Simulation summary

ζ′-SnAu5 | DFT-PBE (remark: doubtful) | density of states N(E) averaged over approximately E_F ± 0.4 eV: 0.271 states/eV per atom
CdPbSSe [R3m], (11-20) surface, 8.2 Å film | vdW-DF-C09 | VBM depth below vacuum: 4.96 eV
ordered GaP0.2As0.4Sb0.4 [R3m], (11-20)-oriented surface, d_slab = 6.2 Å | SevenNet-0 (machine-learned potential) | E_surf: 0.44 J/m^2
SiC [P63/mmc], (10-10)-oriented surface, d_slab = 10.0 Å | MACE-MPA-0 (machine-learned potential) | E_surf: 1.65 J/m^2; vs expt.: SiC (hexagonal, P63mc): mean surface energy = 3 J/m²
CSi2 [C2/m] | DFT-PBE | lattice constant a: 11.28 Å | cell parameter along the b axis: 3.232 Å | unit-cell parameter c: 4.891 Å | β angle of the conventional unit cell: 115.7 degrees
MoTaO4 [P-6m2], point defect Sb_Mo, 1 of 4 replaced | r²SCAN+rVV10 (remark: doubtful) | density of states N(E) averaged over approximately E_F ± 0.4 eV: 0.444 states/eV per atom
YZrCo6B4 [P6/mmm] | LAK | computed energy gap: 0.00 eV
Janus SnSSe [P3m1], free-standing 2D crystal, layer count 2 | r²SCAN+D3(BJ) | harmonic average of the effective mass of holes over crystal directions: 0.424 m0
SnPbSSe [R3m], point defect Sn_Se^×, supercell of 28 atoms | DFT-PBE | computed energy separation between the highest filled and lowest empty states: 0.000 eV
Sn3HfSe8 [P2/m], free-standing 2D crystal, layer count 2 | PBE+D3(BJ) | nearest-neighbor distance averaged over all atoms: 2.705 Å | thickness d from the bottommost to the topmost atom: 9.316 Å | mean spacing of neighbouring layers: 6.075 Å
Ir7Sc4Si6 [Im-3m], point defect Sb_Si, 1 of 12 replaced | PW91 (remark: doubtful: it includes the strain energy of another functional's geometry) | substitution energy: 1.03 eV
ordered CuBr0.5Cl0.5 [Cm] | DFT-HSE06 | computed energy gap: 2.27 eV
MoWS4 [P-6m2], under -0.5% of biaxial strain in the (0001) plane | PBE+D3(BJ) | lattice constant a: 3.136 Å | unit-cell parameter c: 12.14 Å
TaKRb2O8 [I-42m], point defect V_O^× (site 2 of 2), supercell of 24 atoms | DFT-PBEsol | mean outward displacement of first-shell atoms from the defect site: -0.967 Å | maximum atomic displacement in the host lattice: 0.967 Å
AgKSb2S4 [C2] | DFT-PBE | conduction-band effective mass: 0.39 m0
AlHf3N [Cmcm], point defect O_N, 1 of 6 replaced | MACE-MPA-0 (machine-learned potential) | substitution energy: -1.41 eV
Na2H6SeSO10 [P1], point defect S_i^×, 40-atom simulation cell, with respect to the elemental phases | MS2 (remark: doubtful: it includes the strain energy of another functional's geometry) | formation energy E_f: 0.48 eV
Be2B, (111) slab, approx. thickness 11 Å, Mn instead of the outermost Be | DFT-PBE | density of states N(E) averaged over approximately E_F ± 0.2 eV: 0.543 states/eV per atom | spin polarisation near the Fermi level: -50.55 % | largest on-site spin moment: 2.862 μ_B
SnNiTi2 [Ama2], (100)-oriented surface, d_slab = 9.1 Å | DFT-PBEsol (remark: doubtful: it includes the strain energy of another functional's geometry) | E_surf: 1.48 J/m^2
matlockite-type BaFI, (100)-oriented surface, d_slab = 9.2 Å | RPBE (remark: doubtful: it includes the strain energy of another functional's geometry) | E_surf: 0.17 J/m^2
NiMg3F8 [P2/m] | DFT-r2SCAN | computed energy separation between the highest filled and lowest empty states: 3.319 eV
rutile RuO2, point defect Sn_Ru, 1 of 8 replaced | DFT-r2SCAN (remark: doubtful: it includes the strain energy of another functional's geometry) | substitution energy: -1.31 eV
BiNbLi2O6 [R-3], (11-20)-oriented surface, d_slab = 10.5 Å | DFT-PBE | E_surf: 0.85 J/m^2
Ti4S2Te5Se, sheet | DFT (LDA) (remark: doubtful) | vacuum work function: 5.00 eV